Simulation summary

Q: What does r²SCAN give for an O atom (bonded to 1 In and 3 Ga at 1.88 to 2.33 Å) in amorphous In-Ga oxide (In:Ga = 1:2) (defect-free, quenched sample 3) (remark: such values missed their lab check; a learned potential made the glass)?
A: The oxygen-17 quadrupolar coupling C_Q is 1.97 MHz and the asymmetry parameter of the nuclear quadrupole interaction is 0.64.

Q: What does DD-r²SCAN give for Ge on Si's site next to interstitial H in alpha-quartz SiO2 (space group P3221) (net spin 0 μB at charge +1 and 1 μB at charge 0) (remark: it has rearranged away from the named sites; one charge is never the lowest (negative U); other motions may carry the capture; one vibration describes it poorly; the carrier changes its orbital on the way; such barriers missed their lab check, and real ones can be far lower)?
A: The nonradiative electron capture barrier in the Marcus approximation, charge state +1 before capture is 0.03 eV.

Task: estimate the HSE06 result for a cobalt interstitial defect (Co_i) in cubic Sc2O3 (remark: a lower state may be missing; less sure for a partly filled d or f shell; the host's gap may be too narrow; this method missed its lab check).
Answer: (+3/+2) level relative to the valence band maximum 1.16 eV, (+3/+2) level's depth below the conduction band minimum 4.55 eV, (+2/+1) level relative to the valence band maximum 2.75 eV, (+2/+1) level's depth below the conduction band minimum 2.96 eV, (+1/−1) level relative to the valence band maximum 5.47 eV and (+1/−1) level's depth below the conduction band minimum 0.24 eV

Task: estimate the ωB97M-V//r²SCAN+rVV10 result for the ligand transfer F* + SiCl3(CH3) → Cl* + SiFCl2(CH3), which hands Cl to a top Ga atom (originally bonded to 5 F) on GaF3(01-12) at its fivefold site (2.01 nm² cell) (remark: not checked against measurements; the ligand ends on another atom).
Answer: net reaction energy including product desorption, relative to the separated reactants -0.76 eV and energy of the desorbed gaseous product relative to its adsorbed state 0.69 eV

Q: What does CCSD(T)//ωB97X-D3(BJ) give for the gas-phase dissociative electron attachment e⁻ + SnCl3(NHMe) → SnCl2(NHMe)⁻ + Cl (remark: not checked against measurements)?
A: The thermodynamic energy threshold E_thr at 0 K is 0.19 eV.

Q: What does r²SCAN give for Mn at the coincidence interface of Cu(111) with O-terminated α-Al2O3(0001) (one solute atom per 0.72 nm², matched at 13:4 surface cells, rotated by 13.9°, Al2O3 strained by -4.2% and -4.2%) (remark: not checked against measurements; an idealized interface, with no sites tried inside the Al2O3; a lower, rearranged form isn't counted; the host has moments that may be an artifact)?
A: The solute binding energy at the most stable site relative to a substitutional site in bulk Cu, negative if bound is -2.35 eV.

Task: estimate the r²SCAN result for tetragonal (P42/nmc) Hf0.25Zr0.75O2 with Al on 6.25% of the cation sites and compensating vacancies on 1.56% of the O sites (stress-free, one quasi-random Zr23Hf7Al2O63 cell) (remark: not checked against measurements; the cell is held, and may deform if free).
Answer: tr(ε∞)/3 4.86

Q: What does ωB97M-V//ωB97X-D3(BJ) give for the gas-phase dissociative ionization e⁻ + NbO(OH)(OiPr)2 → Nb(OH)(OiPr)2⁺ + O + 2 e⁻ (remark: not checked against measurements)?
A: The thermodynamic energy threshold E_thr at 0 K is 13.32 eV.

Task: estimate the DD-RSH-CAM result for a substitutional selenium impurity at the nitrogen site (Se_N) in orthorhombic Ta3N5 (on the 8f site with 3 Ta neighbours at a mean 2.01 Å) (remark: this method missed its lab check).
Answer: (+3/+1) level relative to the valence band maximum 1.12 eV and (+3/+1) level's depth below the conduction band minimum 1.19 eV

Q: What does r²SCAN give for an O atom (bonded to 4 Zn; 3.52 Å from the defect) at interstitial H (charge -1; as a hydroxyl; nearest metals Zn at 2.3 Å, Zn at 2.4 Å, Zn at 2.5 Å, Zn at 2.5 Å and Zn at 2.5 Å) in amorphous In-Zn oxide (In:Zn = 1:3) (remark: not checked against measurements; a learned potential made the glass; it may ionize in a larger cell; metals trap two of the electrons, and in HSE06 such forms are almost never as stable as charge +1; without the cell's charged background, about 0.2 eV higher per unit of positive charge; with the core hole its sign may differ)?
A: The O 1s BE shift (initial state only) vs. mean O BE of the defect-free film is 0.07 eV and the O 1s binding energy shift in the initial-state approximation, relative to the same atom without the defect is 0.08 eV.

Task: estimate the r²SCAN on HSE06 geometries result for a substitutional tantalum impurity at the aluminum site (Ta_Al) in corundum (Al2O3) (charge -1, spin 3/2, about C3 symmetry, nucleus: O with 4 Al at 1.85 to 2.00 Å, 3.23 Å from the atom with the most spin, mean of 3 alike).
Answer: nuclear quadrupole coupling constant of ¹⁷O 2.17 MHz and spin density integrated over the atom's Voronoi cell 0.016 electrons

Q: What does PBEsol ΔSCF on r²SCAN+rVV10 geometries give for a C atom (in C5H7O2; bonded to H and 2 C) of reacted acetylacetone (enol) (split into C5H7O2 (on Sn) and H (on O)) on bare rutile-phase SnO2 (110) substrate (coverage 0.78 per nm²) (remark: its lab check passed, but had no case like this; other products may be lower)?
A: The C 1s BE (vs. E_vac of the adsorbate-free surface, one-point calibration to experiment) is 290.12 eV.

Q: What does HISS give for a Si dangling bond (backed by two Si and one O) near the interface of La-doped HfO2/SiO2 on Si(001) (0.5 Å into the Si from interface 1, the upper (001) face of Si against SiO2, total charge +1, reaction: Si-H → bare Si + H in a nearby bond) (remark: one path at one site in one model; the same calculation in HSE06 missed its lab check)?
A: The activation energy for the reverse reaction, Ea,r is 0.68 eV.

Task: estimate the r²SCAN result for Si on Hf's site next to Ta on Hf's site in monoclinic HfO2 (space group P21/c) (in its lowest form at each charge) (remark: its two charges lie on unlike sites or axes; not checked against measurements).
Answer: (+1/0) level relative to the valence band maximum 3.84 eV, pressure dependence of the (+1/0) level above EV, d(ET − EV)/dP 29 meV/GPa and pressure derivative of the (+1/0) level depth below the conduction-band minimum -23 meV/GPa

Task: estimate the HSE06 result for As on Si's site next to interstitial Si in diamond cubic Si (space group Fd-3m) (net spin 1 μB at charge +2 and 0 μB at charge +1, in a metastable form at charge +1) (remark: one charge is never the lowest (negative U); it has rearranged away from the named sites; the pair isn't bound at some charges; such energies were too low in their lab check).
Answer: Eem^vert (e⁻ capture, initial q = +2) 0.55 eV, E_abs for electron photoemission to the conduction band from q = +1 (vertical) 1.03 eV, Eem for hole capture at q = +1 (vertical, if radiative) 0.10 eV and vertical photoionization energy for hole emission from charge state +2 0.59 eV

Q: What does ωB97M-V//ωB97X-D3(BJ) give for the gas-phase dissociation Fe(CO)3(py) → Fe(CO)2(py) + CO (py: pyridine) (remark: not checked against measurements; spin-contaminated)?
A: The BDE(0 K) is 1.31 eV.

Task: estimate the ωB97M-V//ωB97X-D3(BJ) result for SiBr4 + CH3CH2OH → SiBr3OCH2CH3 + HBr (gas-phase protonolysis) (remark: this method missed its lab check on activation energies; part of the path wasn't followed, so the barrier may be higher).
Answer: enthalpic barrier at 298 K from infinitely separated reactants along the singlet reaction path 48.4 kJ mol⁻¹

Q: What does detailed balance with unit sticking on optB88-vdW//rev-vdW-DF2 give for AlH2Cl on the θ-CuAl2(101) surface terminated by Al and Cu (remark: the same calculation in rev-vdW-DF2 missed its lab check on binding energies)?
A: The desorption rate constant at 200 °C, log10(k/s⁻¹) is 1.8, the desorption rate constant at 300 °C, log10(k/s⁻¹) is 4.4 and the desorption rate constant at 400 °C, log10(k/s⁻¹) is 6.1.

Task: estimate the r²SCAN result for Zn2SnO4 (P4122) with In on 6.25% of the Zn sites (1.5×10²¹ cm⁻³) (periodic array of neutral dopants, site beside 6 O, at the undoped r2SCAN lattice, site symmetry 2) (remark: not checked against measurements; another form is close in energy, and other methods may prefer it).
Answer: avg. NN bond length at the In atom 2.161 Å, smallest first-neighbour distance around indium 2.115 Å, largest first-shell In–neighbor separation 2.213 Å, In displacement from the substitutional site 0.00 Å, avg. NN bond length of the replaced host atom (undoped) 2.123 Å and mean normal strain (εxx + εyy + εzz)/3 on freeing the cell 0.607 %

Task: estimate the r²SCAN result for a Ga atom (neighbours O at 1.81, 1.83 and 1.86 Å; H at 1.64 Å; nearest metal Zn at 2.88 Å; 1.64 Å from the defect) at an O vacancy holding two H (charge +2; as one H on metal and a hydroxyl; the missing O was bonded to 1 Ga and 3 Zn; nearest metals Ga at 1.7 Å, Zn at 2.1 Å, Zn at 2.1 Å, Zn at 2.3 Å and Zn at 3.4 Å) in a-GaZnO (Ga:Zn = 1:5) (remark: not checked against measurements; a learned potential made the glass; without the cell's charged background, about 0.2 eV higher per unit of positive charge; with the core hole its sign may differ).
Answer: Ga 1s BE shift (initial state only) vs. mean Ga BE of the defect-free film 0.32 eV and Ga 1s binding energy shift in the initial-state approximation, relative to the same atom without the defect 0.88 eV

Task: estimate the r²SCAN result for polar orthorhombic (Pca21) ZrO2 with La on 6.25% of the cation sites, Sc on 6.25% of the cation sites and compensating vacancies on 3.12% of the O sites (stress-free, one quasi-random Zr28La2Sc2O62 cell, uniform polarization reversal with the polar and spacer layers swapping roles) (remark: not checked against measurements; a more distorted form of the stress-free polar phase is lower; includes an atom's hop to another site).
Answer: energy barrier for polarization reversal 25.4 meV per formula unit, reaction energy of polarization switching, E_final − E_initial, without dopant rearrangement -1.2 meV per formula unit and spontaneous polarisation along c, taken as half the switched charge 41.4 μC/cm²

Task: estimate the r²SCAN+rVV10//rev-vdW-DF2 result for the reaction Ru(Me-amd)2(CO)2* → Ru(Me-amd)2(CO)* + CO* on Ru(0001) precovered with 5.7 NH per nm² (1.59 nm² cell, Me-amd: N,N'-dimethylacetamidinate) (remark: the same calculation in rev-vdW-DF2 missed its lab check on clean surfaces' barriers).
Answer: Ea from the adsorbed reactant 0.24 eV and transition-state energy referenced to the vapor-phase reactant -3.87 eV

Q: What does r²SCAN give for vacancy-assisted scandium migration in WSi2 (space group I4/mmm) (on W's site, paired with a vacancy of W) (remark: this method missed its lab check; may not be converged with the cell's size; an upper bound)?
A: The activation energy for diffusion with a frozen-in vacancy concentration is 6.74 eV.

Q: What does LAK on r²SCAN geometries give for a Ga atom (bonded to 4 O; 3.84 Å from the defect) at interstitial H (charge +1; as a hydroxyl; nearest metals Zn at 2.3 Å, Ga at 2.4 Å, Zn at 2.8 Å, Ga at 3.0 Å and Ga at 3.1 Å) in a-GaZnO (Ga:Zn = 2:1) (remark: such values missed their lab check; a learned potential made the glass)?
A: The ⁷¹Ga C_Q is -9.1 MHz.

Task: estimate the HSE06 result for a vacancy–calcium defect pair (V_Ga–Ca_Ga) in monoclinic Ga2O3 (on the Ga site with 4 O neighbours at a mean 1.84 Å and the Ga site with 6 O neighbours at a mean 2.00 Å, net spin 1 μB at charge -1 and 0 μB at charge -2) (remark: one charge is never the lowest (negative U); the carrier changes its orbital on the way; the host also self-traps holes; such barriers missed their lab check, and real ones can be far lower).
Answer: nonradiative hole capture barrier in the Marcus approximation, charge state -2 before capture 0.11 eV

Task: estimate the HSE06 on r²SCAN geometries result for an O atom (bonded to 1 In and 3 Zn; 3.54 Å from the defect) at an O vacancy holding two H (charge +2; as one H on metal and a hydroxyl; the missing O was bonded to 1 Ga and 3 Zn; nearest metals Ga at 1.6 Å, Zn at 2.1 Å, Zn at 2.1 Å, Zn at 2.6 Å and In at 3.4 Å) in amorphous InGaZnO_x (In/Ga/Zn molar ratio 1/3/6) (remark: such values missed their lab check; a learned potential made the glass).
Answer: oxygen-17 quadrupolar coupling C_Q -2.66 MHz

Task: estimate the PBE0-D3(BJ)//ωB97X-D3(BJ) result for the product complex of the gas-phase protolysis Rh(acac)(cod) + HN(CH3)2 → Rh(N(CH3)2)(cod) + Hacac (singlet; Hacac: acetylacetone (enol), acac: acetylacetonate, cod: 1,5-cyclooctadiene) (remark: not checked against measurements).
Answer: relative enthalpy at 298 K (vs. separated reactants) 89.2 kJ mol⁻¹

Task: estimate the r²SCAN+rVV10 result for the etch step (*N)(*O)2Si(NH2) + HF(g) → (*N)(*O)2SiF + NH3(g) (HF replacing NH2) on amorphous Si2N2O surface with 1.7 NH2/nm², 3.4 OH/nm² and 3.4 NH/nm² (at the Si that starts bonded to O at 1.63, O at 1.64, N at 1.71 and N at 1.72 Å, whose 1.71 Å bond breaks, 1.18 nm² cell) (remark: its edge-sharing tetrahedra may be unusually reactive; one patch of a glass that a learned potential made; one site of one small amorphous model; the surface is metastable, as it has a lower form).
Answer: highest occupied energy level of the slab relative to vacuum after the reaction step and removal of any gaseous product -5.93 eV, E_LUMO − E_vac of the slab (after the step, any gaseous product desorbed) -1.45 eV and change in outward dipole moment per cell after the reaction step and removal of any gaseous product, relative to the surface before the step -0.22 e Å

Q: What does RPBE//r²SCAN+rVV10 give for the reaction Pb* + F* + H2(g) → PbH* + HF(g) at a top Pb atom (originally bonded to 7 F) on PbF2 (β polymorph), (111) surface (1.35 nm² cell) (remark: not checked against measurements; may include a rearrangement of the surface)?
A: The energy of reaction for ligand uptake is 2.60 eV.

Q: What does RPBE give for a Si dangling bond (backed by three Si, a centre of the Pb family) near the interface of Si(001)/SiO2 interface (0.9 Å into the Si from interface 1, total charge 0, reaction: Si-H + H2O → Si-OH + H2) (remark: one path at one site in one model; not checked against measurements)?
A: The activation energy for the reverse reaction, Ea,r is 1.90 eV.

Q: What does harmonic transition-state theory on RPBE//rev-vdW-DF2 give for the surface reaction NbI5* → NbI4* + I* on silicon-terminated NbSi2(10-12) precovered with 6.5 CH3/nm² (1.53 nm² cell) (remark: the surface itself rearranges; includes a transfer of charge that depends on the cell, and is probably overstated; the barrier may be far too high, as the path may not begin at the reactant's lowest pose; the layer rearranges into a higher form than its reference, and a lower one may exist; may include a further rebuilding of the surface; may be too fast, as any rise to the separated fragments isn't counted)?
A: The log₁₀ of the forward rate constant kf (s⁻¹) at 200 °C is -34.7, the log₁₀ of the forward rate constant kf (s⁻¹) at 300 °C is -26.7 and the log₁₀ of the forward rate constant kf (s⁻¹) at 400 °C is -21.1.

Q: What does DD-PBE0 on HSE06 geometries give for the nitrogen–vacancy pair (V_Ge–N_Ge) in alpha-Ge (at the measured lattice, charge 0, spin 1/2, about Cs symmetry, nucleus: Ge with 3 Ge at 2.45 to 2.47 Å, with the most spin) (remark: probably depends on the cell's size; sensitive to the k-mesh)?
A: The spin density integrated over the atom's Voronoi cell is 0.274 electrons.